DFT results

HSE12s predicts that Au8AgZn6 (R-3) has a calculated band-gap energy of 0.00 eV.
HSE06 gives the (010) surface of MgPd3P (P21/m) (7.8 Å film) a calculated band-gap energy of 0.00 eV.
PBEsol predicts that the (001) surface of MnCoGe (Pnma) (3.5 Å film) has a calculated band-gap energy of 0.00 eV.
N12 predicts that ZnCdHg6Te8 (Pm) has a calculated band-gap energy of 0.00 eV.
LDA gives the (001) surface of ZrS2 (Fd-3m) (5.1 Å film) a calculated band-gap energy of 1.28 eV. Experiment gives bulk ZrS2 (P-3m1) a band gap of 1.82 eV.
HSE06 gives the (100) Sc<sub>2</sub>Ru<sub>3</sub>In surface (Cmmm, No. 65) (thickness t = 6.6 Å) a calculated band-gap energy of 0.00 eV.
HSEsol gives a (110) film of ZrPtZnIn (about 9 Å thick, with Cd for the outermost In) a calculated band-gap energy of 0.00 eV.
PBEsol predicts that the (100) MgHf<sub>2</sub>Ni<sub>2</sub> surface (P4/mbm, No. 127) (thickness t = 10.8 Å) has a calculated band-gap energy of 0.00 eV.
HISS predicts that the (11-20) surface of YScAu2Ga2 (P-3m1) (8.8 Å film) has a calculated band-gap energy of 0.00 eV.
HSE06 predicts that the (10-10) NaTl<sub>2</sub>CrCl<sub>6</sub> surface (P-3m1, No. 164) (thickness t = 11.9 Å) has a calculated band-gap energy of 3.92 eV.
HSE03 gives the (101) surface of TiTa4Mo5 (P4/mmm) (9.4 Å film) a calculated band-gap energy of 0.00 eV.
r2SCAN predicts that the (100) Rb<sub>4</sub>GaI<sub>5</sub> surface (I4, No. 79) (thickness t = 16.9 Å) has a calculated band-gap energy of 3.49 eV.